First-principles data

Crystal & Space group & Case & Theory & Remark & Result \\
\hline
MoN & Pm-3m & neutral B interstitial, 24-atom cell & DFT-LDA & - & average DOS within approximately ±0.4 eV of the Fermi level 0.450 states/eV per atom \\
Pt12CoNi2 & I4/m & - & GGA-PBEsol & - & calculated bandgap energy 0.0 eV \\
Ti3NbAl8 & Cm & - & GGA-PBEsol & - & calculated bandgap energy 0.0 eV \\
LaRu4Cu3O12 & Im-3 & - & HSE & - & average DOS within approximately ±0.4 eV of the Fermi level 0.390 states/eV per atom \\
MnFeCo6Ni6 & P-6 & - & r²SCAN & - & average DOS within approximately ±0.4 eV of the Fermi level 0.751 states/eV per atom; spin polarisation in the vicinity of the Fermi level -60.77 %; largest atomic spin magnetic moment 3.444 μ_B; energy relative to the composition-weighted average of FeCo3Ni3 and MnCo3Ni3 in their P63/m forms -1.640 meV atom⁻¹ \\
CoCu3 & C2/m & (010) slab, 6.1 Å slab & HSE & doubtful: it includes the strain energy of another functional's geometry & γ_surf 1.5 J/m2 \\
Ba2TiMnSe6 & P-3m1 & (10-10) surface, 6.0 Å film & HSE & not the ground state & workfunction 4.1 eV \\
IrCu & - & thin (100)-oriented layer, thickness ≈ 11 Å, indexed as {111} in the underlying cubic cell, Ag substituted for the outermost Cu & GGA-PBEsol & - & workfunction 5.3 eV \\